Calculated properties

Compound	Symmetry	Theory	Lattice constant a [Å]	Unit cell dimension c [Å]	Density [g/cc]	Mean nearest-neighbour distance [Å]	Average distance from Co to its 12 nearest neighbors [Å]
Fe2CoNi	P4/mmm	GGA-PBE	2.530	7.077	8.409	2.512	2.516